Ba2SbAt (space group R-3m) by r2SCAN+rVV10 → V_zz(Ba) 3.81 ×10²¹ V/m², (V_xx − V_yy)/V_zz at the Ba site 0.00, modulus of the barium nuclear quadrupole coupling e²Qq/h 21.7 MHz, Ba NQR frequency ν_NQR (highest line) 10.9 MHz, V_zz(Sb) 4.55 ×10²¹ V/m², (V_xx − V_yy)/V_zz at the Sb site 0.00
Sr2MnN2 (space group C2/m) by hybrid DFT (HSE06) → calculated smallest direct band-gap energy E_g,dir 1.01 eV